## Nb-Ir compound NbIr (Pnma)
HSE results
DOS near EF (about ±0.4 eV): 0.559 states/eV per atom

## tungsten vanadium rhenium telluride WVRe2Te8 (Imm2)
DFT-LDA results
remark: doubtful: the average over energy may be far from the value at the Fermi level itself, and can even change the other way
DOS near EF (about ±0.4 eV): 0.611 states/eV per atom